formula & system & theory & remark & result \\
\hline
hydroxylated (0001) surface of α-Al₂O₃ at a bridging OH coverage of 15.3 nm⁻² & band of the O-H stretch of weakly hydrogen-bonded OH bonded to two Al (3 modes per cell) at the reacting site after the step O-H* + HfI4 → O-HfI3* + HI, slab model with a cell area of 1.4 nm² & r2SCAN+rVV10 & the product may have lower forms & ⟨d⟩ of the stretching bonds 0.962 Å; longitudinal interatomic force constant (Cartesian IFC) of the bond 48.4 eV/Å²; hydrogen-bonded H···I separation 2.81 Å \\
amorphous indium zinc oxide with an atomic In:Zn ratio of 2:1 & nearest metal to an H on metal at an O vacancy holding one H (charge +1) & HSE06 on r2SCAN geometries & such values missed their lab check, which had only other elements; a learned potential made the glass; some sites aren't minima in HSE06; some sites include a lasting rearrangement of the glass & mean magnitude of the ¹¹⁵In quadrupolar coupling constant C_Q over 17 sites where that atom is In 213 MHz; min abs(C_Q) for ¹¹⁵In over 17 sites where that atom is In 122 MHz; unsigned quadrupolar coupling C_Q of the ¹¹⁵In nucleus, greatest value among 17 sites where the species is In 366 MHz; site-to-site variation in the absolute ¹¹⁵In quadrupole coupling constant C_Q (1σ, 17 indium sites) 61 MHz; mean abs(C_Q) of ¹¹⁵In over 12 sites coordinated by 4 O and 1 H 204 MHz; mean abs(C_Q) of ¹¹⁵In over 5 sites coordinated by 5 O and 1 H 235 MHz \\
a-HfO₂ (6.7 OH/nm²) & C atom (bonded to 3 H and C; the higher in binding energy of 2 such) of intact adsorbed iPrOH, adsorption density 0.84 nm⁻² & HSE06 ΔSCF on r2SCAN+rVV10 geometries & not checked against measurements; one small patch, and a learned potential made the glass & core-level C 1s binding-energy shift (relative to C bonded to 3 H and C in gaseous iPrOH, 1.52 Å from its heavy neighbour) -0.82 eV \\
InGaZnO₄ in a low-density amorphous state at 4.75 g/cm³ & Ga atom (neighbours O at 1.85, 1.86, 1.86 and 1.88 Å; nearest metal Zn at 2.82 Å; 1.75 Å from the defect) at an O vacancy with one H 3.6 Å away (charge 0; as H on metal; the missing O was bonded to 1 In, 2 Ga and 1 Zn; the metals nearest to the vacant site are Ga at 1.8 Å, Zn at 2.7 Å, Ga at 3.0 Å, Ga at 3.4 Å and Ga at 3.7 Å) & HSE06 on r2SCAN geometries & a learned potential made the glass; this form is never the stable one in HSE06 & N_s↑ − N_s↓ in the atom's PAW sphere 0.002 electrons; spin-up minus spin-down p occupancy of the atom's PAW sphere 0.002 electrons; d component of the site-projected spin magnetisation (PAW sphere) 0.001 electrons \\